Crystal	Space group	System	Method	Harmonic mean of the directional hole effective masses [m_0]
CaCdOS	P63mc	+0.5% axial strain in the [0001] direction	DFT-r2SCAN	0.567